When the gas-phase dissociation BMe2(O2CH) → BMe2 + O2CH is calculated with B2GP-PLYP-D3(BJ)//ωB97X-D3(BJ) (remark: not checked against measurements), the bond dissociation energy at 0 K is 5.74 eV.